DFT results

Within PBEsol, strontium phosphide (SrP$_{3}$) in C2/m (remark: without LO-TO splitting) is found to have a highest-frequency Γ mode without LO–TO splitting of 450 1/cm.
Within PBEsol, α-Ti in P63/mmc (-0.5% uniaxial strain along [11-20]) (remark: without LO-TO splitting) is found to have a highest-frequency Γ mode without LO–TO splitting of 191 1/cm.